| Crystal | Case | Functional | Remark | Result |
|---|---|---|---|---|
| complex of one indium vacancy and 3 hydrogen atoms near the a-HfO$_2$/a-In$_2$O$_3$ interface | distance from interface 1 into the amorphous In$_2$O$_3$: 3.0 Å | HISS | one site in one model; includes a wider rearrangement of the stack; a broken-symmetry spin state; not checked against measurements | binding energy (positive if bound) relative to 3 free H atoms (charge +2 before and after) 13.71 eV |
| Ga vacancy holding 3 added H near the Al$_2$O$_3$-on-GaN(0001) interface | 0.8 Å inside GaN from interface 1, Al$_2$O$_3$/GaN on the (0001) Ga face | HSE06 | one site in one model; a broken-symmetry spin state; not checked against measurements | binding energy (positive if bound) relative to 3 free H atoms (charge 0 before and after) 14.23 eV |
| a Si vacancy with added 3 H near the interface of Si4O5N2 on Si(001) | 3.4 Å into the Si from interface 1 | r2SCAN | one site in one model; a nearby site is lower; a lower state of another sort isn't counted; not checked against measurements | binding energy (positive if bound) relative to 3 free H atoms (charge +1 before and after) 9.58 eV; binding energy (positive if bound) relative to 3 free H atoms (charge -1 before and after) 9.39 eV; binding energy (positive if bound) relative to 3 free H atoms (Fermi level at the CBM of Si) 9.39 eV |